Calculated properties

InS, sheet
functional: PBEsol+D3(BJ)
EA: 4.4 eV

monoclinic Pt4Rh3Ru2 (C2/m, no. 12), (0 0 1) facet, d_slab = 11.6 Å
functional: DFT (PBEsol)
E_vac − EF: 5.5 eV

monoclinic B4Mg11MnN12 (Cm, no. 8), near configuration
functional: r2SCAN meta-GGA
remark: doubtful: the reference from which the result counts may be unsound
pairwise interaction energy ΔE_int (positive = repulsive): -0.614 eV

orthorhombic RhScSi3 (Cmmm, no. 65), platinum atom occupying a rhodium lattice site (Pt_Rh), with 25% platinum
functional: r2SCAN meta-GGA
a-axis length: 3.954 Å
unit-cell parameter b: 21.44 Å
lattice parameter c: 3.917 Å
doped-site bond distance d_avg, averaged over the 5 nearest neighbours: 2.367 Å
change in average atomic volume: 0.550 %

trigonal Cu2Ni (P-3m1, no. 164), (0001) facet, d_slab = 6.1 Å
functional: MS-B86bl
E_vac − EF: 4.8 eV

SrCaCr2O8 (I-4m2), (100) surface, 3.7 Å film
functional: HSE06 hybrid DFT
computed Eg (direct): 4.647 eV

tetragonal AgLa2Sc (P4mm, no. 99), neutral vacancy on the silver sublattice (V_Ag), vs. pure elements, 32 atoms/cell
functional: HSE06 hybrid DFT
remark: doubtful: it includes the strain energy of another functional's geometry
energy of formation: 1.2 eV

monoclinic CNSe2Y4 (P2/m, no. 10), neutral vacancy on the nitrogen sublattice (V_N), 32-atom supercell
functional: r2SCAN meta-GGA
average outward movement of the atoms coordinating the defect site: 0.138 Å
maximum change in position of a host atom: 0.155 Å